DFT results

[r²SCAN] Pb₃Zn₃WO₁₄P₂ in P321, No. 150: calculated E_g^dir (with SOC) = 3.50 eV